Computed values

[HSE06] HfSiO4 (space group I41/amd), Sn on Hf's site, charge +1, spin 1/2, about C1 symmetry, nucleus: O with 1 Si at 1.66 Å and 2 Hf at 2.20 to 2.27 Å, 2.35 Å from the atom with the most spin: ¹⁷O isotropic hyperfine coupling constant = -47.0 MHz, anisotropic ¹⁷O hyperfine coupling constant b (A∥ = a + 2b) = -53.0 MHz, quadrupolar coupling constant χ of oxygen-17 = 4.08 MHz, electric field gradient asymmetry parameter = 0.86, local spin population from Voronoi analysis = 0.319 electrons, integrated s spin density inside the atomic PAW sphere = 0.008 electrons
[LDA] sphalerite-type ZnO with Zr occupying 2.08% of the cation sublattice and compensating vacancies occupying 2.08% of it, zero stress, one Zn46ZrO48 special quasirandom structure (SQS) (remark: the same calculation in HSE06 missed its lab check): theoretical band gap Eg (counting any defect levels) = 0.70 eV
[r²SCAN+rVV10] β-Si3N4(10-10) surface terminated with 4.5 NH2 and 4.5 NH per nm², band of the rock of CH3 bonded to N (the 2nd highest in wavenumber of 3 such; 3 modes per cell) at the reacting site after the step N-H* + Hf(NMe2)4 → N-Hf(NMe2)3* + HNMe2, slab model with a cell area of 1.3 nm² (remark: such values missed their lab check in r2SCAN+rVV10; the product may have lower forms): intensity-weighted average harmonic wavenumber = 1148 cm^-1, vibrational wavenumber in the harmonic approximation with hydrogen exchanged for deuterium = 922 cm^-1
[LAK on r²SCAN geometries] In-Zn-O in the amorphous phase (In:Zn at. ratio 1:5), In atom (bonded to 4 O; to 5 O without the defect; 2.63 Å from the defect) at interstitial H (charge -1; as H on metal; nearest metals Zn at 1.7 Å, Zn at 1.7 Å, Zn at 2.6 Å, In at 2.6 Å and In at 3.3 Å) (remark: such values missed their lab check, which had only other elements; a learned potential made the glass; usually not the lowest form at this charge; the sign means little, as η is near 1): C_Q(¹¹⁵In) = 147 MHz
[binary-encounter-Bethe (BEB) theory on Hartree-Fock orbitals with an ωB97M-V threshold] gaseous SeOF4, name: tetrafluorooxoselenium (remark: this method missed its lab check): maximum total EI cross section = 7.35 Å²
[CCSD(T)//ωB97X-D3(BJ)] dissociative ionization of gaseous SnF4(NH3) by electron impact to give SnF4 + NH3⁺ + 2 e⁻ (remark: not checked against measurements): 0 K thermochemical limit for the reaction = 11.30 eV
[r²SCAN+rVV10] α-quartz SiO2(0001) with 9.7 geminal silanols per nm², reaction O-H* + WF6 → O-WF5* + HF (first ligand exchange), computational cell spanning 1.44 nm^2 (remark: not checked against measurements): reactant adsorption energy (negative if bound) = -0.34 eV, ΔE from infinitely separated reactants to infinitely separated products = 0.38 eV, E_rxn at the preferred site among those considered (non-interacting reactants to non-interacting products) = 0.21 eV, net energy change for adsorption plus surface reaction, starting from separated reactants and excluding product desorption = 0.40 eV, ΔE_des (gaseous product) = -0.03 eV
[r²SCAN+rVV10] M-phase (P21/c) ZrO2 (-111) film with 6 layers of metal ions and vacuum on both sides, Zr-site Lu doping in the second metal layer, 2 Lu and 1 vacant O site per 44 Å² of film, uncapped (remark: not checked against measurements; includes a move of the O vacancy to the surface; the k-mesh can miss a band edge; 4f levels left out): ionization energy of the surface near the dopants = 6.13 eV, energy from the valence band maximum to the vacuum level at the far face = 6.84 eV, depth of the conduction band minimum below the vacuum level of the face near the dopants = 2.23 eV, electron affinity (E_vac − EC), far face = 2.94 eV, theoretical band gap Eg (counting any surface states) = 3.90 eV
[HISS] H_i in a-In-W-O (In:W = 14:1), N = 156 atoms, sample 2 (remark: a learned potential made the glass; not checked against measurements): position of the (+1/-1) defect level below the bottom of the conduction band (energetically most favourable site for each charge, hydride centres only at -1) = -0.49 eV, trap depth below EC of the (+1/-1) level, with the energetically preferred site taken for each charge = -0.36 eV
[PBEsol] clean Si(001)-2×1, band of the Ge-H stretch of GeH2 bonded to C and Si (the higher in wavenumber of 2 such; one mode per cell) at the reacting site after the step GeH3CH3(g) → GeH2CH3* + H* (at the two atoms of one dimer (bare Si and bare Si)), 2.4 nm² cell (remark: not checked against measurements; the product may have lower forms; rough, from few k-points): in-plane infrared intensity Ix + Iy per cell = 70 km/mol
[ωB97M-V/SMD//B3LYP-D4] first transition state in the aqueous cleavage of the Si-O bond of Si(C6H5)(OH)2-OSiH3 (a cluster model of a low-k film or a silane's monolayer) by HF2⁻, 3 further explicit waters, etchant at 1 mol/L, associative path; at this point: Si-F forms: Wiberg bond index (WBI) for the Si-O bond to the departing group = 0.62, IAO partial charge of the central Si = 1.81 e, IAO-derived partial atomic charge on the O being displaced = -1.03 e, Wiberg bond index of the forming Si–F bond = 0.22
[r2SCAN] In-Zn-O in the amorphous phase (In:Zn at. ratio 1:3), O atom (bonded to 4 Zn at 1.93 to 2.04 Å), non-defective cell, melt-quench realization 5 (remark: such values missed their lab check; a learned potential made the glass): nuclear quadrupole coupling constant C_Q of ¹⁷O = -1.81 MHz, quadrupolar asymmetry parameter ηQ = 0.09